Within HSE06, K2LuInO4 (P2/m) is found to have a theoretical minimum direct band gap of 4.181 eV.
Within HISS, Li5NBr2 (Immm) (at 4 GPa) is found to have a theoretical bandgap energy of 4.13 eV.
LaY2Cu (P4mm) was studied in LDA, where its minimum optical phonon frequency ω_min at the Γ point (imaginary modes negative) equals 70.90 cm-1.
InGaPAs (R3m) (-1.5% biaxial strain in the (0001) plane) was studied in CHGNet 0.3.0 (machine-learned potential), where its strain energy equals 1.456 meV per atom and its average in-plane normal stress (+ tensile, − compressive) equals -0.712 GPa.